Calculations on Hg3BN3 in #123 with GGA-PBE yield an electronic density of states near the Fermi level (within about 0.2 eV) of 0.209 states/eV per atom. With r²SCAN, we obtain for zinc orthovanadate in #64 (+2.4% (100) biaxial strain, out-of-plane dimension fixed) an E(ε) − E(0) of 11.74 meV/atom and a mean biaxial stress (tension positive) of 6.983 GPa.